Simulation summary

Within r²SCAN, for the best-conducting or the mean polarisation, Pd3CuIn4 (Im-3m) (remark: above a zero of ε1 at 3.98 eV that is too damped to count) is found to have an energy of the lowest plasmon for the best-conducting or the mean polarisation of 11.70 eV.
the rhombohedral Ni2Be3Si(10-14) surface (R3m, no. 160) (no spin) was studied in r²SCAN, where its surface energy equals 2.11 J/m2.
monoclinic Sr2HfZrSe2S4 (P21/c, no. 14) was studied in r²SCANh, where its formation energy equals -2.04 eV/atom.
tetragonal CoNiSi4 (P4/mmm, no. 123) was studied in r²SCAN, where its density equals 5.03 g/cm³, its energy above competing phases equals -27 meV/atom, its cohesive energy equals 5.10 eV/atom and its states at Fermi level equals 0.17 per eV per atom.
Measurements on BiFeO3 (perovskite) find a saturation moment per atom of 0.01 μB (in a saturating field, 5 K, weak ferromagnetism of canted antiferromagnet, epitaxial film, SQUID magnetometry). Within r²SCAN+U, monoclinic bismuth ferrite (BiFeO3) (Cm, no. 8) is found to have a magnetic moment of 0.00 μB/atom.
Within r²SCAN, orthorhombic Ag3Au2In (Pmmm, no. 47) is found to have a shear modulus of 22 GPa and a Young's modulus of 61 GPa.
Within r²SCAN+rVV10, α-gallium germanium telluride is found to have a magnetic moment of 0.00 μB/atom.
orthorhombic Sc4Si7 (Fmm2, no. 42) was studied in r²SCAN, where its volume equals 16.9 Å³/atom.